Simulation summary

When MgVO3 (Cmcm) (-2% uniaxial strain along [001]) is calculated with AM05, the largest local spin magnetic moment μ_spin is 0.975 μ_B. We ran r2SCAN on Sn2Pr2O5S2 (I4/mmm) (lattice fixed to that of Pr2Ti2O5S2) and found that its largest local spin magnetic moment μ_spin is 1.848 μ_B. We ran HSE06 on RbVI3 (P63/mmc) (on the lattice of CsVI3) and found that its largest local spin magnetic moment μ_spin is 2.819 μ_B. Measurements on unstrained RbVI3 (P63/mmc) find an ordered moment of 1.4 μB (for V, extrapolated to 0 K). When molybdenum(III) bromide (C2/m) (lattice fixed to that of MoCl3) is calculated with vdW-DF-cx, the largest local spin magnetic moment μ_spin is 1.468 μ_B.